Simulation summary

[r²SCAN+U] TiVO3 (R-3), (10-11) surface, ending in O over V: mean in-plane tensile surface stress = -0.6 N/m